DFT results

Formula & System & Method & Remark & ΔEB(Lu 4d) relative to Lu_Hf (q = -1) [eV] \\
\hline
baddeleyite-type HfO₂ & pair made of a Ti atom occupying a Hf lattice site and a Lu atom occupying a Hf lattice site, charge -1, atom: Lu with 7 O at 2.14 to 2.33 Å, part of the defect & HSE06 ΔSCF on r²SCAN geometries & such values missed their lab check, which had only other elements & 0.17 \\